DFT results

orthorhombic Co3Cr3B8 (space group Pmm2)
functional: DFT (r2SCAN)
d ln M/d ln V: 6.65
bulk modulus (K): 300 GPa

tetragonal PdNi2Mn (space group P4/mmm)
functional: DFT (r2SCAN)
d ln M/d ln V: 0.38
bulk modulus (K): 178 GPa